Formula & Method & Work of separation [J/m²] & Shortest distance across [Å] & Interface dipole [eV] \\
\hline
matlockite-type PbBrF(001)/trigonal BaMg$_2$Sb$_2$(0001) & r2SCAN+rVV10 & 0.351 & 2.76 & -0.0571 \\
cubic SiGe(110)/tetragonal ZnSiAs$_2$(110) & r2SCAN+rVV10 & 2.36 & 2.36 & 0.348 \\